First-principles data

r2SCAN meta-GGA predicts that CaPd2O2(SeO4) (P-1) (remark: the magnetic order is undecided) has a highest magnetic moment on any atom of 0.61 μ_B, a magnetization of 0.03 T, an abs(P(EF)) of 12 % and an energy by which FM order is favored over the best competing order of -7 meV per magnetic atom.
r²SCAN+U gives Zn₁₁Fe₂O₁₄ (R3m) a D_calc of 5.60 g cm⁻³ and an energy above the convex hull of competing phases of 28 meV per atom.